Computed values

Formula, Case, Functional, Mean bond length from Ir to the ligand's carboxyl O [Å], Mean bond length from Ir to water [Å], Number of hydrogen bonds donated to the outer waters, Number of hydrogen bonds accepted from the outer waters
aqueous-phase [Ir(C₂H₃O₂)(H₂O)₅]2+, "octahedral, singlet, ligand bound by 1 carboxyl O; ligand, in any protonation state: acetate", B3LYP-D4/C-PCM with 12 explicit outer waters, 2.050, 2.069, 9, 3